Calculated properties

Crystal  Symmetry  System  Method  Remark  Result
Ta4V13Cr3B16  Pmmm  -  r2SCAN  -  ρ 7.93 g cm⁻³; formation energy ΔE_cp relative to the most competing phases 61 meV/atom; cohesive energy 6.38 eV atom⁻¹; D(E_F) 0.25 per eV per atom
N5ScTi4  R-3m, rhombohedral  -  r2SCAN  -  ρ 5.19 g cm⁻³; cohesive energy 6.66 eV atom⁻¹; D(E_F) 0.376 per eV per atom
(01-11)-oriented AlCr2Ru3 surface  P-3m1, trigonal  -  PBEsol  -  specific surface energy 2.88 J/m^2
CoLaN  P42/mmc, tetragonal  -  a learned potential, on a structure that the potential relaxed and DFT didn't  -  equilibrium volume V_0 from ML force field relaxation only (no DFT relaxation) 16.36 Å³ per atom; formation energy from a machine-learning potential on its own relaxed structure without DFT relaxation -0.816 eV atom⁻¹; MLIP energy above competing phases (MLIP-relaxed structure, no DFT relaxation) 151 meV/atom
As2GeHf  P4/nmm, tetragonal  -  r²SCAN+rVV10  -  volume 18.6 Å³ per atom
As4Ca2Fe3Rh  P42/mcm, tetragonal  -  r2SCAN  the magnetic order is undecided  maximum magnetic moment on an individual atom 2.84 μB; magnetic polarization J 0.17 T; absolute DOS spin polarization at E_F 9 %; min(E_non-FM) − E_FM -124 meV per magnetic atom
Cu4MgY  F-43m, cubic  -  r2SCAN  -  shear modulus 50 GPa; E 129 GPa
CuFe2Hf5  R-3m, rhombohedral  -  r2SCAN  -  theoretical bandgap 0.00 eV
Ti2SiO6  Pnma  -  r²SCAN+rVV10  -  heat of formation -3.21 eV atom⁻¹
Cu5RuO4  P4/mmm  -  r2SCAN  the magnetic order is undecided  total magnetic moment per atom 0.00 μB/atom
KBa2RuNb2O9  P-3m1  -  r2SCAN  -  heat of formation -2.73 eV atom⁻¹
O7TiW2  P-1, triclinic  -  r²SCAN+U+rVV10  -  heat of formation -2.44 eV atom⁻¹
FNW  Imma, orthorhombic  non-spin-polarized  r2SCAN  -  ρ 10.09 g cm⁻³; cohesive energy 5.50 eV atom⁻¹; D(E_F) 0.347 per eV per atom
TiO2  P42/nnm  -  r2SCAN  -  total magnetic moment per atom 0.00 μB/atom
Ni4SiSr  Pnma, orthorhombic  -  r2SCAN  -  volume 15.0 Å³ per atom
Au4FP2Y  Pmmn, orthorhombic  -  r²SCAN+rVV10  -  heat of formation -0.87 eV atom⁻¹